Simulation summary

Q: What does ωB97X-D3(BJ) give for gaseous Ru(CO)4(thf)⁻ (doublet, in loosely held pieces, anion of: tetracarbonyl(tetrahydrofuran)ruthenium)?
A: The Hirshfeld charge on the Ru atom is 0.07 e and the Hirshfeld spin population on the Ru atom is 0.33.

Task: estimate the r²SCAN+rVV10 result for a lone Mg atom on free-standing graphene with a triangular tetravacancy (central C and its three neighbours missing) singly H-terminated at its 6 rim sites (at the transition state for crossing the sheet).
Answer: distance from the sheet's mid-plane 0.01 Å, Bader charge of Mg 1.66 e, Hirshfeld moment of Mg 0.00 μB, net spin moment 0 μB, shortest Mg-C distance 2.12 Å and deformation energy of the sheet 1.49 eV

Q: What does r²SCAN+rVV10 give for the reaction O-H* + SiH(NMe2)3 → O-Si(NMe2)3* + H2 (SiH(NMe2)3 = tris(dimethylamino)silane) on methylated amorphous SiO2 with 2.8 × 10¹⁴ Si-CH3/cm² and 1.4 × 10¹⁴ OH/cm² (SiOCH model) (surface cell area 1.45 nm²) (remark: one patch of a glass that a learned potential made; the slab may have a lower form)?
A: The Bader charge of the reacting O atom at the transition state is -1.55 e and the Bader charge of the reacting Si atom at the transition state is 3.16 e.

Task: estimate the ωB97M-V//ωB97X-D3(BJ) result for bond scission in a free CoF(CO) molecule to form CoF and CO (remark: not checked against measurements; unsure, as CCSD(T) disagrees; a ground state's spin is unsure; spin-contaminated).
Answer: bond dissociation energy at 0 K 1.66 eV

Task: estimate the PBE0-D3(BJ)//ωB97X-D3(BJ) result for gaseous Ru(CO)3 (name: tricarbonylruthenium) (remark: not checked against measurements).
Answer: vertical ionization energy 8.10 eV, adiabatic ionization energy 7.47 eV, vertical electron affinity 1.52 eV, adiabatic electron affinity 1.81 eV and anion vertical detachment energy 2.16 eV

Task: estimate the RPBE//rev-vdW-DF2 result for CH3CHCH2 adsorbed on Al-terminated Al3Ti(110) (remark: the same calculation in rev-vdW-DF2 missed its lab check).
Answer: adsorption energy (negative if bound) 0.38 eV and formation energy (against CH4(g) and H2(g)) 3.42 eV

Task: estimate the r²SCAN+rVV10 result for an unsupported (001) nanosheet comprising 6 cationic layers of orthorhombic Pca21-ZrO2 (unpassivated film, in-plane lattice biaxially strained by -3%, c is the polar axis, surface names follow its pre-relaxation polarization) (remark: not checked against measurements; the film left that phase as it relaxed, and what it became depends on the search).
Answer: mean bond length of O bound to 2 cations (at the polarization's negative face) 2.02 Å, mean Bader charge of O bound to 2 cations (at the polarization's negative face) -1.26 e, mean bond length of O bound to 4 cations (at the polarization's negative face) 2.24 Å and mean Bader charge of O bound to 4 cations (at the polarization's negative face) -1.33 e

Task: estimate the r²SCAN with semicore states result for an O atom (bonded to 1 In, 1 Ga and 2 Zn at 1.85 to 2.21 Å) in amorphous multicomponent oxide with In, Ga and Zn cations in a mole ratio of 1:1:2 (melt-quench model no. 1, without defects) (remark: such values missed their lab check; a learned potential made the glass).
Answer: quadrupole coupling C_Q of ¹⁷O 3.58 MHz